Calculated properties

crystal, symmetry, system, method, density of electronic states g(E) within roughly 0.2 eV on either side of the Fermi level [states/eV per atom], spin polarization near EF [%], maximum local spin moment [μ_B]
CoIrF6, "R-3, #148", under 3 GPa, r2SCAN meta-GGA, 0.512, -95.64, 2.839